{"formula": "Al3PAs2", "sg": "I-4m2, #119", "case": "+3.6% uniaxial strain along [001], other dimensions held", "xc": "DFT (PBE)", "remark": "without LO-TO splitting", "highest-frequency Γ mode without LO–TO splitting [cm-1]": 405}